optPBE-vdW gives β-BMn (+1.5% uniaxial strain along [010], other dimensions held) a density of states within about 0.2 eV of the Fermi energy of 0.585 states/eV per atom, a spin polarisation of the electronic states near the Fermi level of 30.18 % and a largest atomic spin magnetic moment of 1.841 μB.
PET-MAD-S 1.6 (machine-learned potential) gives CdMg2Zr in P4/mmm a minimum optical phonon frequency ω_min at the Γ point (imaginary modes negative) of 102.5 cm⁻¹.